DFT results

formula & symmetry & case & method & result \\
\hline
rock-salt VC & Fm-3m & neutral N interstitial, 32-atom cell & DFT-PBEsol & DOS within ~0.4 eV of E$_{F}$ 0.470 states/eV per atom \\
TiMo & Pm-3m & Ta substituting for Mo, 1 in 16 & LAK & DOS within ~0.4 eV of E$_{F}$ 1.414 states/eV per atom \\
Zr$_{2}$TaC$_{2}$N & #139 & neutral N vacancy, 30-atom supercell & DFT-PBEsol & DOS within ~0.4 eV of E$_{F}$ 0.272 states/eV per atom \\
Ta$_{5}$Si$_{3}$ & #69 & neutral Ta vacancy (4-fold site), 32-atom supercell & DFT (LDA) & DOS within ~0.4 eV of E$_{F}$ 0.376 states/eV per atom \\
AgCuIn$_{4}$ & #97 & Mg dopant on an Ag site, substitution level 1/4 & DFT-PBE & DOS within ~0.4 eV of E$_{F}$ 0.384 states/eV per atom \\
VNbO$_{4}$ & #22 & - & DFT-PBEsol & DOS within ~0.4 eV of E$_{F}$ 0.525 states/eV per atom; spin polarization near the Fermi level 86.91 %; highest spin magnetic moment among all atomic sites 1.643 Bohr magnetons \\
A15 Zr3Sn & Pm-3n & Ge substituting for Sn, 25% Ge & DFT-PBEsol & DOS within ~0.4 eV of E$_{F}$ 1.204 states/eV per atom \\
Co$_{2}$Al$_{5}$ & #194 & neutral Co interstitial, 28-atom supercell & DFT (LDA) & DOS within ~0.4 eV of E$_{F}$ 0.385 states/eV per atom \\
WTaS$_{2}$Se$_{2}$ & #156 & neutral antisite W on the Ta sublattice, 24-atom supercell & r2SCAN+rVV10 & DOS within ~0.4 eV of E$_{F}$ 0.261 states/eV per atom \\
Ti2HfCN2 & I4/mmm & neutral H interstitial, 30-atom cell & DFT-PBE & DOS within ~0.4 eV of E$_{F}$ 0.357 states/eV per atom \\
BaSn$_{3}$ & #194 & neutral Sn vacancy, 24-atom supercell & DFT-PBEsol & DOS within ~0.4 eV of E$_{F}$ 0.439 states/eV per atom \\
Hf$_{2}$ZrSe$_{3}$Te$_{3}$ & #156 & neutral Zr vacancy, 36-atom supercell & PBE+D3(BJ) & DOS within ~0.4 eV of E$_{F}$ 0.275 states/eV per atom \\